DFT results

## Sr2IrSbO6 [P21/c]
r2SCAN results
magnetic moment: 0.00 μ_B/atom